Calculations on Ag4Al in I4/m with r2SCAN+D4 yield a formation energy from the elements of -0.03 eV per atom. With DFT-LDA, we obtain for InAl2NAs2 in No. 156 (remark: doubtful: it includes the strain energy of another functional's geometry) a formation energy from the elements of -0.37 eV per atom. Calculations on a neutral In vacancy (site 4 of 4) in In4Al3P7 in R3m (42-atom cell) with r2SCAN0 (remark: doubtful: a hybrid seldom loses a moment, so this one has probably kept a false state from its start) yield a computed largest gap near E_F of 0.812 eV, a computed occupied-unoccupied gap of 0.000 eV, a total magnetic moment per cell of 0.000 μB and a maximum site-projected spin moment of 0.509 μB. With r2SCAN meta-GGA, we obtain for the (010) CaGa4 surface in No. 12 (12.1 Å thick layer) an electronic DOS in a window of about ±0.2 eV centered on the Fermi energy of 0.316 states/eV per atom. Calculations on the neutral V_Co defect (next to 2 Al, 8 Co and 2 Ti) in TiCo6Al in No. 123 (calculated in a cell of 32 atoms) with DFT (PBEsol) yield an average nearest-neighbor outward relaxation at the defect site of -0.016 Å and a max. displacement of host atoms of 0.121 Å. Calculations on the neutral V_Cu defect (site 4 of 5) in Cu14ZnIn in No. 123 (calculated in a cell of 32 atoms) with DFT (PBEsol) yield an electronic DOS in a window of about ±0.4 eV centered on the Fermi energy of 0.306 states/eV per atom. Calculations on a neutral Cu vacancy (site 3 of 4) in AgCu3In in P-1 (30-atom cell, from the pure elements) with r2SCAN meta-GGA yield a defect formation enthalpy ΔH_f of 0.59 eV. With MACE-MPA-0 (machine-learned potential), we obtain for the (010) ordered Hf0.25Ti1.75N surface in No. 44 (10.4 Å thick layer) a surface energy γ of 2.19 J/m². With DFT (PBEsol), we obtain for the (110) anatase hafnia surface (7.0 Å thick layer) a surface energy γ of 1.90 J/m². Calculations on the (001) surface of Pb4S3Se in P21/m (11.9 Å film) with HSE06 hybrid DFT yield an ionization potential of 4.78 eV. With HSE06 hybrid DFT, we obtain for TiNiGe in No. 189 a bulk modulus K of 174 GPa. Calculations on the I_Se defect (site 6 of 8) in HfZrTa2Se8 in No. 8 (1 out of 16) with DFT-LDA (remark: doubtful: it includes the strain energy of another functional's geometry) yield an energy of substitution of 0.08 eV. With rev-vdW-DF2, we obtain for the neutral La_i defect in La2Ni4InGa3 in No. 115 (calculated in a cell of 30 atoms) an electronic DOS in a window of about ±0.4 eV centered on the Fermi energy of 0.618 states/eV per atom. With r2SCAN meta-GGA, we obtain for the (101) Zr5RuFe4 surface in No. 123 (12.4 Å thick layer) a magnetic moment per atom of 0.47 μB per atom. Calculations on CoPd3Se6 in R-3 with HSE06 hybrid DFT yield a formation energy from the elements of -0.32 eV per atom. Calculations on a vanadium-for-Ti substitution (next to 4 Pt, 4 Ti and 4 Zn) in Ti3Pt2Zn in No. 51 (1 out of 12) with DFT (PBEsol) yield an electronic DOS in a window of about ±0.4 eV centered on the Fermi energy of 0.933 states/eV per atom, a spin polarization ratio near the Fermi energy of 0.78 % and a maximum site-projected spin moment of 0.810 μB.